A complex of an Al dopant on a Si site and interstitial H in quartz (silicon(IV) oxide) (space group P3_221, trigonal) (total magnetic moment 0 μB for q = 0 and 1 μB for q = -1) was studied in DD-r²SCAN (remark: one charge is never the lowest (negative U); one vibration describes it poorly; the carrier changes its orbital on the way; from an extrapolated curve; such barriers missed their lab check, and real ones can be far lower), where its classical electron capture barrier at charge 0 from the configuration coordinate diagram equals 0.62 eV and its electron capture barrier from Marcus theory (initial charge state 0) equals 0.60 eV. An O atom (bonded to 3 In; 3.83 Å from the defect) at an O vacancy with one H 2.1 Å away (charge -1; as H on metal; the missing O was bonded to 3 In; the metals nearest to the vacant site are In at 1.6 Å, In at 1.8 Å, In at 2.1 Å, In at 3.6 Å and In at 3.8 Å) in amorphous In2O3 was studied in HSE06 on r²SCAN geometries (remark: such values missed their lab check; a learned potential made the glass; it may ionize in a larger cell; metals trap two of the electrons, and in HSE06 such forms are almost never as stable as charge +1), where its C_Q(¹⁷O) equals 5.10 MHz. the reaction CHCHCCHCHCHC* → CCHCHCHC* + C2H2* on Pt(111) was studied in harmonic transition-state theory on r²SCAN+rVV10//rev-vdW-DF2 (remark: the same calculation in rev-vdW-DF2 missed its lab check on barriers), where its log10 k_fwd (s⁻¹) at 200 °C equals -1.1, its log10 k_fwd (s⁻¹) at 300 °C equals 1.6, its log10 k_fwd (s⁻¹) at 400 °C equals 3.5 and its common logarithm of the rate constant of the back reaction in s⁻¹ per site, at 300 °C and unit coverages equals 0.5. Within RPBE//rev-vdW-DF2, the reaction 5 Ni2Al3(s) + Ni(iPr-amd)2(g) → 11 NiAl(s) + 4 AlN(s) + 15/2 C(s) + 17/2 CH4(g) (iPr-amd: N,N'-diisopropylacetamidinate) (remark: this method missed its lab check, putting depositions too far uphill) is found to have a reaction energy without zero-point or thermal corrections of -14.46 eV, a free energy of reaction, ΔGr, at 200 °C and a partial pressure of 1 bar for each gas of -19.77 eV, a free energy of reaction, ΔGr, at 300 °C and a partial pressure of 1 bar for each gas of -20.70 eV and a free energy of reaction, ΔGr, at 400 °C and a partial pressure of 1 bar for each gas of -21.61 eV. Within r2SCAN, a complex of an Al dopant on a La site and an O monovacancy in A-type lanthanum sesquioxide (charge +2, at a 6-fold site of O, 4-fold site of O and a 4-fold site of O, C1 symmetry, local vibrational mode: the 2nd highest of 4, mainly a stretch of O-Al) (remark: its lab check passed, but had no case like this) is found to have a ¹⁶O → ¹⁸O isotope shift of the harmonic frequency for an O atom 1.80 Å from the defect Al atom of -19.0 1/cm. Within CCSD(T) with measured sublimation enthalpies and rev-vdW-DF2's formation energy of the solid, the reaction Ti(N(CH3)2)3Cp(g) + 2 SiH3N(CH3)2(g) → TiSi2(s) + CpH(g) + 5 CH3NCH2(g) + 5 H2(g) is found to have a ΔHr at 298 K of 6.04 eV. the aqueous cleavage of the Si-N bond of Si(NH2)2(OH)-N(SiH3)2 (a cluster model of silicon nitride) by two HF (3 further explicit waters, etchant at 1 mol/L, its parts already together, associative path) was studied in ωB97M-V/SMD//B3LYP-D4 (remark: this method missed its lab check), where its electronic energy of the pre-reaction complex with respect to the separated reactants equals -72.2 kJ/mol, its electronic energy of TS1 (Si–F bond formation and H transfer) relative to the separated reactants equals -61.2 kJ/mol, its electronic energy of the first intermediate (adduct) relative to the separated reactants equals -112.2 kJ/mol, its relative electronic energy of TS2 (2 H transfers, separated reactants as zero) equals -98.9 kJ/mol, its electronic energy change on forming the second intermediate (an adduct) from the isolated reactants equals -148.9 kJ/mol and its electronic energy of TS3 (Si–F bond formation) relative to separated reactants equals -135.7 kJ/mol. Within PBEsol, the band of the C-O stretch of CO bonded to Ru (the higher in wavenumber of 2 such; one mode per cell) at the reacting site after the step Ru(dmbd)(CO)3 → Ru(dmbd)(CO)2* + CO (dmbd = 2,3-dimethylbutadiene) on β-Si3N4(0001) (NH2: 6.0 nm⁻², NH: 6.0 nm⁻²) (cell area 1.5 nm²) (remark: the product may have lower forms) is found to have a ⟨d⟩ of the stretching bonds of 1.169 angstrom.